Simulation summary

When orthorhombic lutetium gallium aluminum nitride LuGaAlN₃ in Imm2 is calculated with DFT (PBE), the electron effective mass m* is 0.19 m0.

When trigonal WZrS₃Se in P3m1 (under biaxial strain of +2.4% in the (0001) plane, other dimensions fixed) is calculated with PBE+D3(BJ) (remark: doubtful), the electronic density of states near the Fermi level (within about 0.2 eV) is 0.240 states/eV per atom.

When Co2RhNiP2 in P-62m (+1% uniaxial strain along [0001]) is calculated with DFT (r2SCAN), the magnetic moment per atom is 0.26 μB/atom.

We ran PET-OMAD-S (machine-learned potential) on rhombohedral zinc tin oxide ZnSnO₃ in R3c (+0.75% [0001] uniaxial strain) and found that its V/N is 11.3 Å3/atom.

We ran PW91 on paraelectric LiTaO₃ (-1.5% [11̄00] uniaxial strain) and found that its theoretical bandgap is 3.13 eV. In the lab, unstrained LiTaO3 (R3c) shows a band gap of 4.7 eV.

When monoclinic indium oxide In₂O₃ in C2/m (+1% biaxial strain parallel to (100)) is calculated with r2SCAN+D4, the theoretical bandgap is 1.49 eV. When unstrained In2O3 (Ia-3) is measured, the band gap is 2.7 eV.

When BaCaGe2O6 in P4/mmm is calculated with rigid-ion Morse (force field), the elastic stiffness constant C44 is 149.4 GPa.

When trigonal CdGe₂I₆ in P3̄m1 (+1% biaxial strain parallel to (0001)) is calculated with PBE0@PBE, the theoretical smallest valence-to-conduction band gap at the same k-point is 3.392 eV.

When orthorhombic tungsten manganese boride W₃Mn₃B₄ in Amm2 (+2% [001] uniaxial strain) is calculated with DFT (PBEsol), the unit-cell edge length a is 3.117 Å, the cell parameter along the b axis is 8.015 Å, the lattice constant c is 8.073 Å, the density ρ is 12.51 g/cm^3, the mean nearest-neighbour distance is 2.103 Å and the shortest W nearest-neighbour distance is 2.296 Å.

When Hf2CoNi3Si4 in C222 is calculated with PW91 (remark: doubtful: the smearing may have much effect on the result), the magnetic moment per atom is 0.07 μB/atom.

We ran rSCAN on rhombohedral TiSiC₂ in R3m (lattice parameters set to ZrSiC₂ values) and found that its theoretical smallest valence-to-conduction band gap at the same k-point is 1.517 eV.

When Ba2HoVTe5 in Cmc21 is calculated with DFT (PBE), the unit-cell edge length a is 4.597 Å, the cell parameter along the b axis is 19.96 Å and the lattice constant c is 14.15 Å.